Calculated properties

With rVV10, we obtain for NbWS2Se2 in P-3m1 an elastic constant C33 of 63.06 GPa, an elastic constant C44 of 9.96 GPa and a Poisson's ratio (Hill average) of 0.272.
Calculations on TaIr$_{3}$Al$_{2}$ in P4/mmm, tetragonal with GGA-PBEsol yield a density of states within about 0.2 eV of the Fermi level of 0.270 states/eV per atom, a shear modulus (Hill average) of 141.7 GPa, a Young's modulus (Hill average) of 361.0 GPa, an elastic constant C11 of 465.5 GPa, an elastic constant C12 of 146.8 GPa and an elastic constant C13 of 191.2 GPa.
With rVV10, we obtain for C$_{12}$H$_{14}$N$_{4}$O$_{2}$ in P2$_{1}$/c, monoclinic (under 4.5 GPa) a calculated smallest direct gap of 2.971 eV.
With HSE, we obtain for CdHgS$_{2}$ in R3m, rhombohedral (-0.75% biaxial strain parallel to (10-10)) a lattice constant c of 20.27 Å, a density of 6.129 g/cm³, a mean distance to the nearest neighbour of 2.547 Å, a shortest distance from S to its first shell of neighbours of 2.543 Å, a longest distance from S to its first shell of neighbours of 2.558 Å and a strain normal to the (10-10) plane of 0.804 %.
Calculations on Pu$_{2}$O$_{2}$S in P-3m1, trigonal (uniaxially strained by +2.4% along [0001]) with WC (remark: doubtful) yield a calculated band gap of 0.00 eV.
Calculations on LiZn$_{2}$GaS$_{4}$ in I-42m, tetragonal with SCAN+rVV10 (remark: doubtful: it includes the strain energy of another functional's geometry) yield a formation energy of -1.09 eV/atom.
Calculations on AgCoCu2Al6 in P3m1 with LAK yield a density of states within about 0.2 eV of the Fermi level of 0.180 states/eV per atom.
With rev-vdW-DF2, we obtain for HfZrSe2Te2 in P-3m1 (on the lattice of HfTiSe2Te2) a calculated band gap of 0.00 eV.
With GGA-PBEsol, we obtain for Mo$_{15}$Co in Pm-3m, cubic (uniaxially strained by -0.75% along [111]) a volume of 15.0 Å³/atom.
With PET-MAD-S 1.6 (machine-learned potential), we obtain for BaGeBi2 in Cmcm (remark: doubtful: it relaxed to a cell whose proportions differ from the given one's by over 8%) a lowest optical phonon at the zone centre (negative if imaginary) of -42.70 cm⁻¹.
With GGA-PBEsol, we obtain for CrFe$_{2}$ZnN in P4/mmm, tetragonal a calculated band gap of 0.00 eV.
With HISS, we obtain for Mg5Ag6Pb in Immm a calculated band gap of 0.00 eV.
Calculations on a 2D sheet of Mo$_{2}$S$_{2}$SeTe (in-plane ε$_{xx}$ = ε$_{yy}$ = +2.4%) with r²SCAN+rVV10 (remark: doubtful) yield an ionization potential of 5.83 eV.
With PBEsol+DMFT, we obtain for Fe$_{3}$ZnGe$_{2}$ in P6/mmm, hexagonal a calculated band gap of 0.00 eV.
Calculations on W$_{2}$Mo$_{2}$Se$_{3}$Te$_{5}$ in P3m1, trigonal ((0001)-plane biaxial strain: -4.5%, cell clamped out of plane) with optB88-vdW yield a calculated smallest direct gap of 0.873 eV.
Calculations on Ba$_{2}$HfFeO$_{6}$ in Fm-3m, cubic with PBEsol+SOC yield a calculated band gap of 0.00 eV.